Simulation summary

When CaZrNi4Ge4 in C2/m (-0.5% biaxial strain in the (100) plane) is calculated with GGA-PBEsol, the longest distance from Ge to its first shell of neighbours is 2.463 Å and the strain normal to the (100) plane is 0.575 %.
When Sn2GeSiO8 in P2/m (-3% equibiaxial strain in (001)) is calculated with GGA-PBEsol, the longest distance from Ge to its first shell of neighbours is 1.898 Å and the strain normal to the (001) plane is 3.526 %.
When ordered NiGe0.5Si0.5 in Pmn2_1 is calculated with GGA-PBE, the longest distance from Ge to its first shell of neighbours is 2.782 Å.
We ran LDA on NbZrSiGe in Pmm2 (P = 12 GPa) and found that its longest distance from Ge to its first shell of neighbours is 3.106 Å and its change in volume is -7.164 %.
When Ge5Si7 in Cm (+1% equibiaxial strain in (001)) is calculated with GGA-PBEsol, the longest distance from Ge to its first shell of neighbours is 2.476 Å.
When Mg2GeZnS4 in P4mm (+3% shear strain between [100] and [001]) is calculated with r²SCAN, the longest distance from Ge to its first shell of neighbours is 2.785 Å.
When Ge3Sn2SiN8 in Pm (ε_[100] = +3%, uniaxial) is calculated with GGA-PBEsol, the longest distance from Ge to its first shell of neighbours is 1.876 Å and the mean transverse strain is -0.876 %.
We ran GGA-PBEsol on TaTiGe2 in Pmm2 (+2% equibiaxial strain in (100)) and found that its longest distance from Ge to its first shell of neighbours is 3.050 Å and its strain normal to the (100) plane is -1.780 %.
When ordered Ge0.25Si0.75O2 in C2/m (+1% equibiaxial strain in (100)) is calculated with GGA-PBEsol, the longest distance from Ge to its first shell of neighbours is 1.901 Å and the strain normal to the (100) plane is -0.942 %.
When Hf3GeO8 in Pmm2 (P = 6 GPa) is calculated with GGA-PBEsol, the longest distance from Ge to its first shell of neighbours is 1.934 Å and the change in volume is -3.112 %.
When CuCoGeSi in Pm (ε_[010] = -1.6%, uniaxial) is calculated with GGA-PBEsol, the longest distance from Ge to its first shell of neighbours is 2.746 Å and the mean transverse strain is 0.651 %.
When HfGeZr2O8 in P1 (ε_[100] = -1.5%, uniaxial) is calculated with GGA-PBE, the longest distance from Ge to its first shell of neighbours is 1.949 Å and the mean transverse strain is 0.414 %.
We ran rev-vdW-DF2 on Ge4SSe3 in Pm (at 2 GPa) and found that its longest distance from Ge to its first shell of neighbours is 2.597 Å and its change in volume is -5.580 %.
We ran GGA-PBEsol on Ni2Pd2SiGe3 in Pm (+1.5% equibiaxial strain in (001)) and found that its longest distance from Ge to its first shell of neighbours is 2.893 Å and its strain normal to the (001) plane is -1.741 %.
We ran GGA-PBEsol on Si3GeSn2 in Imm2 (+1.5% equibiaxial strain in (001)) and found that its longest distance from Ge to its first shell of neighbours is 2.620 Å and its strain normal to the (001) plane is -1.333 %.
When ordered PbSi0.5Ge1.5 in Cm (ε_[001] = +1.2%, uniaxial) is calculated with GGA-PBEsol, the longest distance from Ge to its first shell of neighbours is 2.731 Å and the mean transverse strain is -0.393 %.
We ran GGA-PBE on Pd3PtSiGe3 in Pm (-1% equibiaxial strain in (001)) and found that its longest distance from Ge to its first shell of neighbours is 2.940 Å and its strain normal to the (001) plane is 1.091 %.
We ran GGA-PBEsol on NbSi3C2Ge2 in Amm2 and found that its longest distance from Ge to its first shell of neighbours is 2.571 Å.
When ZrGe3O8 in C222 (-0.5% equibiaxial strain in (001)) is calculated with GGA-PBE, the longest distance from Ge to its first shell of neighbours is 1.998 Å and the strain normal to the (001) plane is 0.514 %.
We ran GGA-PBE on NiPt3Ge2Si2 in Pm (+0.8% equibiaxial strain in (010)) and found that its longest distance from Ge to its first shell of neighbours is 2.870 Å and its strain normal to the (010) plane is -0.967 %.
When Pt2PdNiGe4 in Pm (-3% uniaxial strain along [001]) is calculated with GGA-PBEsol, the longest distance from Ge to its first shell of neighbours is 2.907 Å and the mean transverse strain is 1.074 %.
We ran GGA-PBE on GeSc2Se2Te2 in Imm2 (P = 2 GPa) and found that its longest distance from Ge to its first shell of neighbours is 3.101 Å and its change in volume is -3.667 %.
When ordered Ge0.375Si0.625 in Amm2 is calculated with r²SCAN, the longest distance from Ge to its first shell of neighbours is 2.406 Å.
When Ge2Ga2Te5 in R3m (+1.5% equibiaxial strain in (0001)) is calculated with rev-vdW-DF2 (remark: doubtful: the result may have an error that comes from the set-up or the analysis), the longest distance from Ge to its first shell of neighbours is 3.112 Å.